First-principles data

Compound, Symmetry, Case, Method, Remark, Valence band maximum below the vacuum level [eV], experiment
ordered Sn₀.₇₅Si₀.₂₅S₂, "C2/m, no. 12", "free-standing 2D crystal, 1-layer", PBE+D3(BJ), -, 6.6, -
Ba₂HfO₄, "I4/mmm, no. 139", "(001) surface plane, thickness t = 6.8 Å", GGA-PBEsol, -, 3.6, -
GeSSe, "P3m1, no. 156", "free-standing 2D crystal, 1-layer", PBEsol+D3(BJ), doubtful, 6.0, -
HfGeO₄, "Cmmm, no. 65", "(100) surface plane, thickness t = 9.8 Å", HSE06@PBE, -, 9.0, -
ordered Sc₀.₇₅Al₀.₂₅N, "R-3m, no. 166", "(11-20) surface plane, thickness t = 7.8 Å", r²SCAN, -, 3.4, -
InGaPAs, R3m, "(11-20) surface, 4.0 Å film", DFT-LDA, -, 5.5, -
MoSeTe, "R3m, no. 160", "free-standing 2D crystal, 2-layer", DFT-LDA, doubtful, 5.7, -
beta-cristobalite SiO₂, "I-42d, no. 122", "(110) surface plane, thickness t = 7.1 Å", GGA-PBE, -, 8.0, SiO2 (amorphous): ionisation energy = 9.4 eV
BiSbSe₂Te, -, free-standing 2D crystal, GGA-PBE, -, 5.7, -
chalcopyrite MgSiP₂, -, "(110) surface plane, thickness t = 16.2 Å", HSE06@PBE, -, 5.9, -
ordered ZrSe₁.₅S₀.₅, "Cm, no. 8", "free-standing 2D crystal, 2-layer", HSE, doubtful, 6.1, -
Bi₂Te₃, "R-3m, no. 166", "free-standing 2D crystal, 3-layer", DFT-LDA, -, 5.1, Bi2Te3 (R-3m): ionisation energy = 5.3 eV (photoemission threshold)